1. ZrNiSn [P6_3mc], fixed ZrPdSn cell: PBEsol (remark: doubtful) Drude plasma energy (mean over directions) 1.530 eV, Drude plasma energy (along c) 1.084 eV, resistivity times mean free path, ρλ (along c) 101.1 10⁻¹⁶ Ω m²
2. AgAl5 [C2/m]: r2SCAN+rVV10 (remark: doubtful) Drude plasma energy (mean over directions) 9.216 eV, resistivity times mean free path, ρλ (mean over directions) 7.237 10⁻¹⁶ Ω m²
3. LaPt4Ag [F-43m]: PBEsol Drude plasma energy (mean over directions) 4.740 eV, resistivity times mean free path, ρλ (mean over directions) 10.62 10⁻¹⁶ Ω m², Poisson's ratio (Hill average) 0.323, longitudinal speed of sound in a polycrystal 4.206 km/s, transverse speed of sound in a polycrystal 2.153 km/s, elastic Debye temperature 273.5 K
4. ZnGe2 [Fm-3m]: PBEsol Drude plasma energy (mean over directions) 9.058 eV, resistivity times mean free path, ρλ (mean over directions) 8.266 10⁻¹⁶ Ω m²
5. Mg2ZrPt3 [P4/mmm]: r2SCAN Drude plasma energy (mean over directions) 5.170 eV, Drude plasma energy (in the basal plane) 5.129 eV, Drude plasma energy (along c) 5.252 eV, resistivity times mean free path, ρλ (mean over directions) 12.44 10⁻¹⁶ Ω m², resistivity times mean free path, ρλ (in the basal plane) 11.29 10⁻¹⁶ Ω m², resistivity times mean free path, ρλ (along c) 15.62 10⁻¹⁶ Ω m²
6. MgY3N [Pm-3m]: PBEsol Drude plasma energy (mean over directions) 2.634 eV, resistivity times mean free path, ρλ (mean over directions) 20.41 10⁻¹⁶ Ω m², Poisson's ratio (Hill average) 0.230, longitudinal speed of sound in a polycrystal 5.668 km/s, transverse speed of sound in a polycrystal 3.357 km/s, elastic Debye temperature 392.5 K
7. SrSi2 [P6_3mc]: r2SCAN (remark: doubtful: two programs disagree under PBEsol) Drude plasma energy (mean over directions) 2.068 eV
8. LaNiGa [P4/nmm]: PBEsol Drude plasma energy (mean over directions) 3.488 eV, Drude plasma energy (in the basal plane) 3.539 eV, Drude plasma energy (along c) 3.384 eV, resistivity times mean free path, ρλ (mean over directions) 17.52 10⁻¹⁶ Ω m², resistivity times mean free path, ρλ (in the basal plane) 16.09 10⁻¹⁶ Ω m², resistivity times mean free path, ρλ (along c) 21.28 10⁻¹⁶ Ω m²
9. BaAuSi [Pmma], fixed SrAuSi cell: r2SCAN Drude plasma energy (mean over directions) 3.831 eV, resistivity times mean free path, ρλ (mean over directions) 23.31 10⁻¹⁶ Ω m²
10. VPd [P4/nmm]: PBEsol Drude plasma energy (mean over directions) 4.904 eV, Drude plasma energy (in the basal plane) 5.521 eV, resistivity times mean free path, ρλ (mean over directions) 8.434 10⁻¹⁶ Ω m², resistivity times mean free path, ρλ (in the basal plane) 6.600 10⁻¹⁶ Ω m², resistivity times mean free path, ρλ (along c) 18.98 10⁻¹⁶ Ω m²
11. LaCuP [P6_3/mmc]: r2SCAN Drude plasma energy (mean over directions) 3.240 eV, Drude plasma energy (in the basal plane) 3.571 eV, Drude plasma energy (along c) 2.446 eV, resistivity times mean free path, ρλ (mean over directions) 16.36 10⁻¹⁶ Ω m², resistivity times mean free path, ρλ (in the basal plane) 14.26 10⁻¹⁶ Ω m², resistivity times mean free path, ρλ (along c) 23.20 10⁻¹⁶ Ω m²
12. TiIrGe [P6_3/mmc]: PBEsol Drude plasma energy (mean over directions) 5.942 eV, Drude plasma energy (in the basal plane) 4.293 eV, Drude plasma energy (along c) 8.311 eV, resistivity times mean free path, ρλ (mean over directions) 8.522 10⁻¹⁶ Ω m², resistivity times mean free path, ρλ (in the basal plane) 16.23 10⁻¹⁶ Ω m², resistivity times mean free path, ρλ (along c) 4.370 10⁻¹⁶ Ω m²
13. TaNi4Ga [F-43m]: PBEsol Drude plasma energy (mean over directions) 2.471 eV, resistivity times mean free path, ρλ (mean over directions) 14.26 10⁻¹⁶ Ω m², Poisson's ratio (Hill average) 0.325, longitudinal speed of sound in a polycrystal 5.537 km/s, transverse speed of sound in a polycrystal 2.817 km/s, elastic Debye temperature 410.3 K
14. Sr3AlIn2 [P4/mmm]: r2SCAN Drude plasma energy (mean over directions) 5.359 eV, Drude plasma energy (in the basal plane) 5.447 eV, Drude plasma energy (along c) 5.180 eV, resistivity times mean free path, ρλ (mean over directions) 14.56 10⁻¹⁶ Ω m², resistivity times mean free path, ρλ (in the basal plane) 14.27 10⁻¹⁶ Ω m², resistivity times mean free path, ρλ (along c) 15.19 10⁻¹⁶ Ω m²
15. Pd5Mg [P-62m]: PBEsol Drude plasma energy (mean over directions) 3.916 eV, Drude plasma energy (in the basal plane) 4.045 eV, Drude plasma energy (along c) 3.645 eV, resistivity times mean free path, ρλ (mean over directions) 11.77 10⁻¹⁶ Ω m², resistivity times mean free path, ρλ (in the basal plane) 11.44 10⁻¹⁶ Ω m², resistivity times mean free path, ρλ (along c) 12.50 10⁻¹⁶ Ω m²
16. Cu2In [R3m]: PBEsol Drude plasma energy (mean over directions) 7.869 eV, Drude plasma energy (in the basal plane) 7.677 eV, Drude plasma energy (along c) 8.239 eV, resistivity times mean free path, ρλ (mean over directions) 8.832 10⁻¹⁶ Ω m², resistivity times mean free path, ρλ (in the basal plane) 8.943 10⁻¹⁶ Ω m², resistivity times mean free path, ρλ (along c) 8.617 10⁻¹⁶ Ω m²
17. WN [Cm]: r2SCAN (remark: doubtful) Drude plasma energy (mean over directions) 2.358 eV
18. AuSb [Cmcm]: LDA (remark: doubtful: it relaxed to a cell whose proportions differ from the given one's by over 8%) Drude plasma energy (mean over directions) 6.940 eV, resistivity times mean free path, ρλ (mean over directions) 10.88 10⁻¹⁶ Ω m²
19. TiGeSi [C2/m], on the lattice of MoGeSi: r2SCAN (remark: doubtful) Drude plasma energy (mean over directions) 5.859 eV
20. AgPtPd2 [P4/mmm], fixed MgPtPd2 cell: r2SCAN Drude plasma energy (mean over directions) 6.592 eV, Drude plasma energy (in the basal plane) 6.326 eV, Drude plasma energy (along c) 7.095 eV, resistivity times mean free path, ρλ (mean over directions) 6.764 10⁻¹⁶ Ω m², resistivity times mean free path, ρλ (in the basal plane) 7.292 10⁻¹⁶ Ω m², resistivity times mean free path, ρλ (along c) 5.909 10⁻¹⁶ Ω m²
21. La2IrRh [Fm-3m]: PBEsol Drude plasma energy (mean over directions) 3.183 eV, resistivity times mean free path, ρλ (mean over directions) 24.36 10⁻¹⁶ Ω m², Poisson's ratio (Hill average) 0.435, longitudinal speed of sound in a polycrystal 3.418 km/s, transverse speed of sound in a polycrystal 1.161 km/s, elastic Debye temperature 140.1 K
22. MoRh2Al [P4/mmm]: r2SCAN+rVV10 Drude plasma energy (mean over directions) 5.290 eV, Drude plasma energy (in the basal plane) 5.422 eV, Drude plasma energy (along c) 5.016 eV, resistivity times mean free path, ρλ (mean over directions) 13.47 10⁻¹⁶ Ω m², resistivity times mean free path, ρλ (in the basal plane) 12.67 10⁻¹⁶ Ω m², resistivity times mean free path, ρλ (along c) 15.40 10⁻¹⁶ Ω m²
23. LuZnAl [Imma], fixed LaZnAl cell: r2SCAN Drude plasma energy (mean over directions) 5.223 eV, resistivity times mean free path, ρλ (mean over directions) 12.16 10⁻¹⁶ Ω m²
24. Lu2Pd2Si [Immm]: r2SCAN Drude plasma energy (mean over directions) 4.485 eV, resistivity times mean free path, ρλ (mean over directions) 13.21 10⁻¹⁶ Ω m²
25. LaCu4Pd [F-43m]: PBEsol Drude plasma energy (mean over directions) 4.154 eV, resistivity times mean free path, ρλ (mean over directions) 12.38 10⁻¹⁶ Ω m², Poisson's ratio (Hill average) 0.337, longitudinal speed of sound in a polycrystal 4.463 km/s, transverse speed of sound in a polycrystal 2.213 km/s, elastic Debye temperature 300.0 K
26. LaRh3Ga2 [P6/mmm]: PBEsol Drude plasma energy (mean over directions) 5.327 eV, Drude plasma energy (in the basal plane) 3.550 eV, Drude plasma energy (along c) 7.740 eV, resistivity times mean free path, ρλ (mean over directions) 10.87 10⁻¹⁶ Ω m², resistivity times mean free path, ρλ (in the basal plane) 20.73 10⁻¹⁶ Ω m², resistivity times mean free path, ρλ (along c) 5.573 10⁻¹⁶ Ω m²
27. SrPt3Si2 [P6/mmm]: r2SCAN Drude plasma energy (mean over directions) 5.779 eV, Drude plasma energy (in the basal plane) 4.244 eV, Drude plasma energy (along c) 8.011 eV, resistivity times mean free path, ρλ (mean over directions) 11.31 10⁻¹⁶ Ω m², resistivity times mean free path, ρλ (in the basal plane) 16.13 10⁻¹⁶ Ω m², resistivity times mean free path, ρλ (along c) 7.078 10⁻¹⁶ Ω m²
28. GaAl2N2P [P3m1], ε_[11-20] = -2.25%, uniaxial: r2SCAN (remark: doubtful) Drude plasma energy (mean over directions) 1.805 eV, resistivity times mean free path, ρλ (mean over directions) 89.03 10⁻¹⁶ Ω m²
29. SrLaAgSn [F-43m]: r2SCAN (remark: doubtful) Drude plasma energy (mean over directions) 1.898 eV, resistivity times mean free path, ρλ (mean over directions) 61.52 10⁻¹⁶ Ω m²
30. MgInCu [P4/nmm]: PBEsol Drude plasma energy (mean over directions) 8.213 eV, Drude plasma energy (in the basal plane) 8.562 eV, Drude plasma energy (along c) 7.468 eV, resistivity times mean free path, ρλ (mean over directions) 8.576 10⁻¹⁶ Ω m², resistivity times mean free path, ρλ (in the basal plane) 8.143 10⁻¹⁶ Ω m², resistivity times mean free path, ρλ (along c) 9.597 10⁻¹⁶ Ω m²
31. ScNi4Zn [F-43m]: PBEsol Drude plasma energy (mean over directions) 3.917 eV, resistivity times mean free path, ρλ (mean over directions) 11.66 10⁻¹⁶ Ω m², Poisson's ratio (Hill average) 0.303, longitudinal speed of sound in a polycrystal 5.961 km/s, transverse speed of sound in a polycrystal 3.166 km/s, elastic Debye temperature 456.2 K
32. cubic Laves phase NaPt2: r2SCAN Drude plasma energy (mean over directions) 5.554 eV, resistivity times mean free path, ρλ (mean over directions) 12.99 10⁻¹⁶ Ω m²